DFT results

Crystal & System & Theory & Formation enthalpy [eV/atom] \\
\hline
Mg$_{4}$CaZnCl$_{12}$ (magnesium calcium zinc chloride) & 2D slab & DFT (r2SCAN) & -2.08 \\